{"compound": "amorphous gallium-zinc oxide (2:1 Ga:Zn)", "system": "H atom (neighbours Ga at 1.67 Å (which has 5 O), Zn at 1.75 Å (4 O); nearest O at 2.42 and 2.44 Å) at interstitial H (charge -1; as H on metal; nearest metals Ga at 1.7 Å, Zn at 1.8 Å, Ga at 2.2 Å, Zn at 3.0 Å and Ga at 3.1 Å)", "method": "HSE06 on r2SCAN geometries", "remark": "such values missed their lab check, which had only other elements; a learned potential made the glass; usually not the lowest form at this charge", "electric quadrupole coupling constant C_Q of the ²H nucleus [MHz]": 0.083, "asymmetry η_Q of the quadrupole coupling tensor": 0.23}
{"compound": "amorphous indium gallium zinc oxide with an atomic ratio of In:Ga:Zn = 1:3:6", "system": "H atom (neighbours Zn at 1.69 Å (which has 4 O), Zn at 1.91 Å (4 O), Zn at 2.00 Å (4 O); nearest O at 2.58 and 2.59 Å) at interstitial H (charge -1; as H on metal; nearest metals Zn at 1.7 Å, Zn at 1.9 Å, Zn at 2.0 Å, Zn at 3.1 Å and Zn at 3.4 Å)", "method": "DFT (r2SCAN)", "remark": "such values missed their lab check, which had only other elements; a learned potential made the glass; usually not the lowest form at this charge; includes a lasting rearrangement of the glass", "electric quadrupole coupling constant C_Q of the ²H nucleus [MHz]": -0.038, "asymmetry η_Q of the quadrupole coupling tensor": 0.86}
{"compound": "amorphous indium-zinc oxide (5:1 In:Zn)", "system": "H atom (neighbours In at 1.71 Å (which has 3 O); nearest O at 2.25 and 2.52 Å) at interstitial H (charge -1; as H on metal; nearest metals In at 1.7 Å, In at 2.5 Å, In at 3.1 Å, In at 3.3 Å and In at 3.4 Å)", "method": "DFT (r2SCAN)", "remark": "such values missed their lab check, which had only other elements; a learned potential made the glass; usually not the lowest form at this charge; includes a lasting rearrangement of the glass", "electric quadrupole coupling constant C_Q of the ²H nucleus [MHz]": 0.072, "asymmetry η_Q of the quadrupole coupling tensor": 0.04}
{"compound": "amorphous gallium-zinc oxide (1:5 Ga:Zn)", "system": "H atom (of a hydroxyl; nearest O at 1.012 and 1.61 Å; its O has Ga at 1.90 Å (which has 4 O), Zn at 2.08 Å (4 O), Zn at 2.26 Å (5 O)) at interstitial H (charge +1; as a hydroxyl; nearest metals Ga at 2.4 Å, Zn at 2.4 Å, Zn at 2.5 Å, Ga at 2.6 Å and Zn at 2.7 Å)", "method": "DFT (r2SCAN)", "remark": "such values missed their lab check, which had only other elements; a learned potential made the glass", "electric quadrupole coupling constant C_Q of the ²H nucleus [MHz]": 0.165, "asymmetry η_Q of the quadrupole coupling tensor": 0.07}
{"compound": "amorphous indium gallium zinc oxide with an atomic ratio of In:Ga:Zn = 3:1:2", "system": "H atom (neighbours Zn at 1.64 Å (which has 3 O), Zn at 1.90 Å (4 O); nearest O at 2.78 and 2.83 Å; H at 1.88 Å) at two interstitial H from a split H2 (charge 0; as one H on metal and a hydroxyl; the metals nearest to either H are Zn at 1.6 Å, Zn at 1.9 Å, Ga at 2.3 Å, Zn at 2.5 Å and In at 2.7 Å)", "method": "DFT (r2SCAN)", "remark": "such values missed their lab check, which had only other elements; a learned potential made the glass; includes a lasting rearrangement of the glass", "electric quadrupole coupling constant C_Q of the ²H nucleus [MHz]": 0.050, "asymmetry η_Q of the quadrupole coupling tensor": 0.48}
{"compound": "amorphous indium gallium zinc oxide with an atomic ratio of In:Ga:Zn = 10:1:1", "system": "H atom (neighbours In at 1.87 Å (which has 4 O), In at 1.87 Å (5 O); nearest O at 2.61 and 2.71 Å) at an O vacancy holding two H (charge 0; as two H on metals; the missing O was bonded to 2 In and 1 Ga; nearest metals In at 1.8 Å, In at 2.1 Å, Ga at 2.9 Å, In at 3.2 Å and In at 3.5 Å)", "method": "DFT (r2SCAN)", "remark": "such values missed their lab check, which had only other elements; a learned potential made the glass", "electric quadrupole coupling constant C_Q of the ²H nucleus [MHz]": 0.072, "asymmetry η_Q of the quadrupole coupling tensor": 0.08}
{"compound": "amorphous indium gallium zinc oxide with an atomic ratio of In:Ga:Zn = 2:1:3", "system": "H atom (neighbours In at 1.79 Å (which has 5 O); nearest O at 2.84 and 2.88 Å) at an O vacancy holding one H (charge -1; as H on metal; the missing O was bonded to 3 In; nearest metals In at 2.1 Å, In at 2.6 Å, In at 2.6 Å, Ga at 2.6 Å and Ga at 3.1 Å)", "method": "LAK on r2SCAN geometries", "remark": "such values missed their lab check, which had only other elements; a learned potential made the glass; the structure isn't a minimum in HSE06; it may ionize in a larger cell; metals trap two of the electrons, and in HSE06 such forms are almost never as stable as charge +1", "electric quadrupole coupling constant C_Q of the ²H nucleus [MHz]": 0.053, "asymmetry η_Q of the quadrupole coupling tensor": 0.01}
{"compound": "amorphous In-Ga-Zn oxide (In:Ga:Zn = 1:3:2)", "system": "H atom (neighbours Zn at 1.83 Å (which has 4 O), In at 1.97 Å (5 O); nearest O at 2.42 and 2.52 Å) at interstitial H (charge -1; as H on metal; nearest metals Zn at 1.8 Å, In at 2.0 Å, Zn at 2.6 Å, Ga at 2.8 Å and Ga at 2.9 Å)", "method": "DFT (r2SCAN)", "remark": "such values missed their lab check, which had only other elements; a learned potential made the glass; usually not the lowest form at this charge", "electric quadrupole coupling constant C_Q of the ²H nucleus [MHz]": -0.025, "asymmetry η_Q of the quadrupole coupling tensor": 0.80}
{"compound": "amorphous In-Ga oxide (In:Ga = 1:1)", "system": "H atom (neighbours Ga at 1.56 Å (which has 3 O), In at 2.05 Å (5 O); nearest O at 2.37 and 2.46 Å) at an O vacancy holding one H (charge +1; as H on metal; the missing O was bonded to 2 In and 2 Ga; nearest metals Ga at 1.6 Å, In at 2.2 Å, In at 2.3 Å, Ga at 2.6 Å and Ga at 3.6 Å)", "method": "HSE06 on r2SCAN geometries", "remark": "such values missed their lab check, which had only other elements; a learned potential made the glass", "electric quadrupole coupling constant C_Q of the ²H nucleus [MHz]": 0.098, "asymmetry η_Q of the quadrupole coupling tensor": 0.13}
{"compound": "amorphous indium-zinc oxide (1:1 In:Zn)", "system": "H atom (neighbours In at 1.83 Å (which has 5 O), In at 1.85 Å (5 O); nearest O at 2.37 and 2.57 Å) at interstitial H (charge -1; as H on metal; nearest metals In at 1.8 Å, In at 1.9 Å, Zn at 2.9 Å, Zn at 3.0 Å and Zn at 3.2 Å)", "method": "HSE06 on r2SCAN geometries", "remark": "such values missed their lab check, which had only other elements; a learned potential made the glass; usually not the lowest form at this charge", "electric quadrupole coupling constant C_Q of the ²H nucleus [MHz]": 0.082, "asymmetry η_Q of the quadrupole coupling tensor": 0.07}
{"compound": "amorphous indium gallium zinc oxide with an atomic ratio of In:Ga:Zn = 2:1:2", "system": "H atom (neighbours Zn at 1.58 Å (which has 4 O); nearest O at 2.61 and 2.72 Å; H at 1.68 Å) at two interstitial H from a split H2 (charge 0; as one H on metal and a hydroxyl; the metals nearest to either H are Zn at 1.6 Å, In at 2.7 Å, In at 2.8 Å, Zn at 2.8 Å and In at 3.1 Å)", "method": "HSE06 on r2SCAN geometries", "remark": "such values missed their lab check, which had only other elements; a learned potential made the glass", "electric quadrupole coupling constant C_Q of the ²H nucleus [MHz]": 0.069, "asymmetry η_Q of the quadrupole coupling tensor": 0.03}
{"compound": "amorphous indium gallium zinc oxide with an atomic ratio of In:Ga:Zn = 3:2:1", "system": "H atom (of a hydroxyl; nearest O at 0.979 and 1.97 Å; its O has Ga at 2.07 Å (which has 4 O), In at 2.20 Å (6 O), In at 2.26 Å (7 O)) at interstitial H (charge -1; as a hydroxyl; nearest metals Ga at 2.6 Å, Ga at 2.6 Å, In at 2.6 Å, Ga at 2.6 Å and In at 2.7 Å)", "method": "HSE06 on r2SCAN geometries", "remark": "such values missed their lab check, which had only other elements; a learned potential made the glass; it may ionize in a larger cell; metals trap two of the electrons, and in HSE06 such forms are almost never as stable as charge +1", "electric quadrupole coupling constant C_Q of the ²H nucleus [MHz]": 0.256, "asymmetry η_Q of the quadrupole coupling tensor": 0.04}